| Crystal | System | Functional | Remark | Activation energy relative to the separately adsorbed reactants [eV] |
|---|---|---|---|---|
| conversion of surface-bound cyclo[CCH(O)CH<sub>2</sub>CHCHCH] to cyclo[CCH(O)CHCHCHCH] by O adatoms, with OH* as co-product, on Ru(10-11) | - | r2SCAN+rVV10//rev-vdW-DF2 | the same calculation in rev-vdW-DF2 missed its lab check; a much lower path may exist | 1.66 |
| CH<sub>3</sub>CCHC(CH)O* + O* -> CH<sub>3</sub>CCHC(C)O* + OH* on Mo (321) | - | rev-vdW-DF2 | this method missed its lab check | 1.15 |
| the reaction Rh(C2H4)2(acac)* + O* → Rh(C2H4)2* + CH3C(O)2CHC(CH3)O* on Rh(211) | acac: acetylacetonate | RPBE//rev-vdW-DF2 | only an estimate, as no saddle converged | 1.07 |
| reaction Ir(EtCp)(cod)* + O* → Ir(cyclo[CCH2CH2CHCHCH2CH2CH])(EtCp)* + OH* on Ir(111) | cod: 1,5-cyclooctadiene | r2SCAN+rVV10//rev-vdW-DF2 | the same calculation in rev-vdW-DF2 missed its lab check; a lower path, on which other bonds change too, may exist | 0.94 |